Computed values

According to r2SCAN with semicore states, an O atom (bonded to 3 In and 1 Zn at 2.09 to 2.23 Å) in InGaZnO4 (amorphous, low density, 4.75 g/cm³) (defect-free quenched configuration #5) (remark: such values missed their lab check; a learned potential made the glass; the sign means little, as η is near 1) has a quadrupole coupling C_Q of ¹⁷O of 1.89 MHz.
At the r2SCAN + Boltzmann transport with a constant mean free path level, SrNi2As2 (I4/mmm) (r²SCAN geometry) (remark: this method missed its lab check; the bands' parts of the mean Hall coefficient nearly cancel, so unequal scattering could change even its sign; so anisotropic that a polycrystal's value can lie far from the mean) shows an apparent carrier density from the size of the mean Hall coefficient at 295 K of 85.3 ×10²² cm⁻³ and a Hall mobility at 295 K per nm of mean free path of 0.0612 cm²/(V s).
According to DFT (r2SCAN), an In atom (bonded to 6 O; 3.78 Å from the defect) at interstitial H (charge +1; as a hydroxyl; nearest metals Ga at 2.4 Å, In at 2.6 Å, In at 2.7 Å, In at 2.8 Å and In at 3.1 Å) in a-InGaZnO (In:Ga:Zn = 2:1:3) (remark: such values missed their lab check, which had only other elements; a learned potential made the glass) has a quadrupole coupling C_Q of ¹¹⁵In of -222 MHz and a field-gradient asymmetry η of 0.78.
At the PBEsol ΔSCF on r2SCAN+rVV10 geometries level, a C atom (in C3H9Si; bonded to 3 H and Si; one of 3 alike) of reacted SiMe3Cl (split into C3H9Si (on O) and Cl (on Hf)) on hydroxylated monoclinic HfO2(-111), with 2.3 terminal OH and 2.3 bridging OH per nm² (coverage 0.76 per nm²) (remark: its lab check passed, but had no case like this; other products may be lower) shows a core-level C 1s binding energy (from the vacuum level of the adsorbate-free surface, calibrated to one measured line) of 289.31 eV.
At the rev-vdW-DF2 level, BHF2 on Ru(0001) (remark: this method missed its lab check on binding energies) shows a harmonic free energy of adsorption at 10 Pa (200 °C) of 0.14 eV, a harmonic free energy of adsorption at 10 Pa (300 °C) of 0.38 eV and a harmonic free energy of adsorption at 10 Pa (400 °C) of 0.61 eV.
At the DFT (r2SCAN) level, an O atom (bonded to 3 Ga; 3.93 Å from the defect) at an O vacancy (charge +2; the missing O was bonded to 3 Ga; nearest metals Ga at 2.2 Å, Ga at 2.4 Å, Ga at 2.7 Å, Ga at 3.4 Å and Ga at 3.5 Å) in Ga2O3 in the amorphous phase (remark: not checked against measurements; a learned potential made the glass; without the cell's charged background, about 0.2 eV higher per unit of positive charge; with the core hole its sign may differ) shows an initial-state O 1s binding-energy shift (relative to its element's mean in the defect-free film) of 0.20 eV and an initial-state O 1s binding-energy shift (relative to the same atom without the defect) of 0.34 eV.
At the r2SCAN+rVV10 level, the reaction C (adatom) + Si (top layer) → C (top layer) + Si (adatom) (an adatom's exchange into the top layer) on clean (2×1)-reconstructed Si0.75Ge0.25(001) under −1.0% epitaxial strain, matched to Si (lateral cell area of 2.36 nm²) (remark: one random arrangement of the alloy) shows a zero-point correction to the activation barrier of -0.03 eV and a zero-point correction to the reaction energy of -0.02 eV.
At the r2SCAN on PBEsol geometries level, random substitution of molybdenum by aluminum in Mo2N (I4_1/amd) (12.0 defects per 100 lattice sites, i.e. 18% of the Mo sublattice) (remark: the perfect host distorts too; even the perfect host changes shape in PBEsol, so it may not keep this structure) shows a density of states at the Fermi level of 0.45 states/(eV atom).
According to DFT-PBEsol, the Σ3 (111)[1-10] symmetric tilt grain boundary in CsCl-type RuAl (remark: not checked against measurements) has a work of separation of 4.83 J/m².
At the scalar-relativistic r2SCAN level, a two-atom system of uncharged Ne and Co in free space (most stable electronic state found) shows a highest occupied orbital energy (0.15 Å apart) of -7.32 eV, a highest occupied orbital energy (0.2 Å apart) of -7.32 eV, a highest occupied orbital energy (0.25 Å apart) of -6.69 eV, a highest occupied orbital energy (0.3 Å apart) of -5.90 eV, a highest occupied orbital energy (0.35 Å apart) of -5.61 eV and a highest occupied orbital energy (0.4 Å apart) of -5.85 eV.
According to DFT-PBEsol, the band of the C-H stretch of CH2 bonded to C and N (the higher in wavenumber of 2 such; one mode per cell) at the reacting site after the step Si-H* + Hf(NEtMe)4 → Si-NEtMe* + HfH(NEtMe)3 on Si(100)-(2×1), with one H on each dimer atom (1.2 nm² cell) (remark: the product may have lower forms) has a mean length of the stretching bonds of 1.110 Å.
According to transition-state theory on optB88-vdW//r2SCAN+rVV10, H2 adsorbed on Cu2O(100) with 5.6 bridging OH per nm² (a model of copper's native oxide), carrying the product of RuCp2 → C10H9Ru* + H* (by C-H scission, and then H2O leaves to the gas, taking the surface's OH with it) (supercell area 1.43 nm², p_gas = 10 Pa) (remark: not checked against measurements; the precursor's own reaction is doubtful) has a log10 of the equilibrium fractional coverage by the intact molecule, ignoring reactions (250 °C) of -7.2.
At the DFT (r2SCAN) level, the bcc Mo(110) / 6 atomic planes of O-terminated monoclinic MoO2(010) / bcc Mo(110) junction (listed from the bottom up, matched at 12:3:12 surface cells, strained by up to 2.8%, each crystal's close-packed rows turned from the last one's by 12° then 12°) (remark: this method missed its lab check; an idealized interface; a layer is distorted or partly rebuilt; it has moments that may be an artifact; a lower structure may exist) shows a work of adhesion (between the MoO2 and the upper Mo) of 3.17 J/m².
At the r2SCAN + Boltzmann transport with a constant relaxation time level, HfMo2 (P6_3/mmc) (r²SCAN geometry) (remark: this method missed its lab check on Hall coefficients for a constant mean free path) shows an ordinary weak-field Hall coefficient at 295 K (negative if electron-like) (field along a) of -0.638 ×10⁻¹⁰ m³/C, an ordinary weak-field Hall coefficient at 295 K (negative if electron-like) (field along c) of 5.28 ×10⁻¹⁰ m³/C and an ordinary weak-field Hall coefficient at 295 K (negative if electron-like) (averaged over directions) of 1.33 ×10⁻¹⁰ m³/C.
According to r2SCAN+rVV10, the reaction [C4H9O3P]H* + Mo(NtBu)2(NMe2)2 → [C4H9O3P]Mo(NtBu)2(NMe2)* + HNMe2 (Mo(NtBu)2(NMe2)2 = bis(tert-butylimido)bis(dimethylamido)molybdenum) at a full inhibitor layer of butylphosphonic acid (bound by BuPO3H2 + OH* → PC4H10O3* + H2O; 3.4 per nm²) on a-SiO2 with an OH site density of 4.1 sites/nm² (slab cell with a surface area of 1.45 nm²) (remark: not checked against measurements; from a constrained structure, not a true saddle; one patch of a glass that a learned potential made; the slab has a lower form) has a transition-state energy (relative to the separated reactants) of -0.99 eV.
At the r2SCAN-D4//ωB97X-D3(BJ) level, the entrance-channel complex of the gas-phase RuF5 + SiH4 → Ru(SiH3)F4 + HF silylation (quartet spin state) (remark: not checked against measurements) shows an enthalpy at 298 K relative to the separated reactants of -73.8 kJ/mol.
According to r2SCAN+rVV10, a Pca2_1 ZrO2 (110) slab in vacuum (8 cation layers) (ε_biaxial = -3%, bare slab, polar axis ∥ [001]) (remark: not checked against measurements; it may have no barrier to the lower form; only metastable) has an effective coordination number in cation layer 7 (counted from the face with the higher vacuum level) of 6.6 and an effective coordination number in cation layer 8 (counted from the face with the higher vacuum level) of 5.3.
According to HSE06 (partly with r2SCAN force constants) + T-matrix and Boltzmann transport, an Al substitutional on Si (Al_Si) in beta-Si3N4 (q = -1, defect density 1×10²⁰ cm⁻³, without phonon-carrier scattering, orientational average) (remark: the same calculation in r2SCAN missed its lab check on dopants that give free carriers; the defect's scattering is probably a little low; this method makes the pure crystal's conductivity far too high; a defect's relative effect may be much too large) has a reduction of the lattice thermal conductivity at 300 K of 21 %.
According to PBEsol + defect scattering theory, a native Al interstitial (Al_i) in Al2Sc (Fd-3m) (remark: not checked against measurements; a host atom left its site as it relaxed) has a residual resistivity in the dilute limit of 26.0 μΩ cm per at.%.
According to r2SCAN + one-dimensional multiphonon theory with HSE06 coupling, Au on In's site in zinc-blende InP (F-43m) (net spin 3 μB at charge +1 and 2 μB at charge 0) (remark: the spin is unsure; a lower electronic state was found; one charge would lose its carrier to a band; such values missed their lab check badly, and real capture can be far faster) has a direct multiphonon capture cross-section at 300 K (hole capture at charge 0) of 1.4e-15 cm².
According to rev-vdW-DF2//r2SCAN+rVV10, the reaction Ru(EtCp)2 → C14H17Ru* + H* (by C-H scission; Ru(EtCp)2 = bis(ethylcyclopentadienyl)ruthenium) at a full inhibitor layer of ethanol (bound by EtOH → C2H5O* + ½ H2; 5.9 per nm²) on clean molybdenum (110) surface (slab cell with a surface area of 1.54 nm²) (remark: not checked against measurements) has a reaction energy (from the separated reactants to the adsorbed products) of -0.05 eV.
At the B2GP-PLYP-D3(BJ)//ωB97X-D3(BJ) level, the gas-phase dissociative electron attachment e⁻ + SeBr3 → SeBr2⁻ + Br (remark: not checked against measurements) shows a thermochemical threshold energy at 0 K of -1.79 eV.
According to rev-vdW-DF2 on r2SCAN+rVV10 geometries, the reaction Si-O + H2O → Si-OH + H-O of one molecule with one Si-O bond in borophosphosilicate glass with three B and two P to 14 Si (modelled as Si28B6P4O75) (at one 1.65 Å bond picked for a low product, with the attacked Si bonded to 4 O, and the leaving O to 1 P and 1 Si at an angle of 137° to the bond) (remark: barely checked against measurements; the glass is a bond-switching model; probably about 0.2 eV too low, to judge by coupled cluster on molecules) has a transition-state energy (relative to the free gas and the empty glass) of 0.86 eV and an activation barrier (from the molecule's lowest state beside the bond) of 0.74 eV.
According to r2SCAN+rVV10, SiMe2(OMe)2 adsorbed on bare Cu(111) (adsorbed without dissociation, 1.14/nm²) has a net Bader charge on the adsorbate of -0.05 e and a work function change on adsorption of -1.71 eV.